First-principles data

We ran binary-encounter-Bethe (BEB) theory on Hartree-Fock orbitals with an ωB97M-V threshold on gaseous BH2 (name: boron dihydride) (remark: not checked against measurements) and found that its electron-impact total ionization cross section (TICS) at 70 eV is 3.06 Å², its electron-impact total ionization cross section (TICS) at 100 eV is 2.85 Å², its electron-impact total ionization cross section (TICS) at 200 eV is 2.13 Å², its electron-impact total ionization cross section (TICS) at 500 eV is 1.19 Å² and its electron-impact total ionization cross section (TICS) at 1000 eV is 0.711 Å².
When the gas-phase reaction SiCl3N(C(CH3)(NCH(CH3)2))(CH(CH3)2) → SiCl3N(C(CH3)(NCH(CH3)2))(CHCH3) + CH3 is calculated with PBE0-D3(BJ) (remark: not checked against measurements), the reaction enthalpy ΔrH at T = 298 K is 304.4 kJ mol⁻¹ and the entropy change of the reaction at 298 K and 1 bar is 188 J/(mol K).
When a single Co adatom on Mo(110) under 3% of biaxial tension is calculated with RPBE (remark: not checked against measurements; functionals disagree on its spin), the Ed (hopping, easiest direction) is 0.431 eV.
When a Sn_Y center in C-type yttria (at the 8a Wyckoff position, CN = 6 (O), d_avg = 2.28 Å, Δμi = 0 for all exchanged species, referenced to the pure elements) is calculated with rev-vdW-DF2 with HSE06 band edges (remark: not checked against measurements), the defect formation enthalpy with the Fermi energy at midgap is 5.34 eV and the preferred defect charge q with the electron chemical potential at mid-gap is 1 e.